First-principles data

Formula & Space group & System & Method & Result \\
\hline
CrB-type YSi & Cmcm, orthorhombic & - & DFT (PBEsol) & V/N 21.1 Å³ per atom \\
HfZr7Si10Se2 & Amm2 & - & r2SCAN meta-GGA & net magnetic moment μ 0.00 μ_B/atom \\
K$_{12}$Hg$_{2}$BiTe$_{5}$ & R$\bar{3}$m, rhombohedral & - & HSE06 hybrid DFT & calculated minimum direct band gap 1.85 eV \\
Sr3WN4 & Pmn21 & (110) surface & r2SCAN meta-GGA & surface energy 0.70 J/m² \\
W$_{10}$Ga$_{2}$C$_{9}$ & P$\bar{6}$m2, hexagonal & - & r2SCAN meta-GGA & V/N 11.3 Å³ per atom \\
SrIr$_{4}$PbGe$_{2}$Si$_{2}$ & P4/mmm, tetragonal & - & r2SCAN meta-GGA & E$_{form}$ -0.54 eV atom⁻¹ \\
CaMgPO$_{3}$N & Pnma, orthorhombic & - & PBEsol, at the ground state's structure & estimated depth of the Ce³⁺ 5d level below the conduction band edge 0.94 eV \\
Pd13Tl2 & Fmmm & - & r2SCAN meta-GGA & bulk modulus 157 GPa \\